Calculated properties

We ran DFT (r2SCAN) on Ti2Se2S (space group Immm) and found that its ρ is 4.91 g/cm3, its cohesive energy E_c is 4.85 eV per atom and its D(E_F) is 0.618 per eV per atom.
We ran linear response in PBEsol on the La-Ac-Ni-Pd compound LaAc3Ni2Pd2 (space group Pmm2) and found that its electron-phonon coupling strength is 0.48.
We ran r²SCANh on the bismuth chromium sulfide BiCr3S6 (space group C2/m) and found that its energy gap at the r²SCANh level is 1.41 eV and its minimum direct gap minus fundamental gap from r2SCANh is 0.00 eV.
We ran DFT (r2SCAN) on the cesium copper oxide CsCuO (space group Cmcm) and found that its DOS effective mass of electrons m_de is 2.359 m_e, its electron effective mass in the lightest direction is 0.553 m_e, its largest principal value of the conduction-band effective mass tensor is 2.397 m_e, its interband spacing to the next-higher band at the electron band edge is 0.56 eV, its DOS effective mass m_d* for holes is 2.52 m_e and its m_h* along the lightest direction is 0.36 m_e.